DFT results

## InMoS3 in P312, trigonal
HSE06 hybrid DFT results
theoretical smallest direct gap: 1.63 eV

## ordered Hf0.5Zr0.5O2 in P-1, triclinic
HSE06 hybrid DFT results
theoretical smallest direct gap: 5.44 eV

## double perovskite Sr2ScSbO6 in P21/c, monoclinic
HSE06 hybrid DFT results
theoretical smallest direct gap: 5.70 eV

## GaAl2Sb3 in Cc
HSE06 hybrid DFT results
theoretical smallest direct gap: 1.58 eV
theoretical band gap in the presence of spin-orbit coupling: 1.36 eV

## Na4UO5 in I4/m
HSE06 hybrid DFT results
theoretical smallest direct gap: 4.15 eV
theoretical band gap in the presence of spin-orbit coupling: 3.73 eV

## CSe2 in I-42d, tetragonal
HSE06 hybrid DFT results
theoretical smallest direct gap: 2.04 eV
density: 4.93 g/cm^3
decomposition energy (negative if stable): 747 meV per atom

## YTiTaO6 in P21/c, monoclinic
r²SCANh results
theoretical smallest direct gap: 4.88 eV
theoretical band gap in the presence of spin-orbit coupling: 4.88 eV
density: 6.54 g/cm^3
decomposition energy (negative if stable): -3 meV per atom

## rock-salt PbTe
HSE06 hybrid DFT results
theoretical smallest direct gap: 1.15 eV
experiment: smallest direct gap 0.32 eV (rocksalt, 300 K)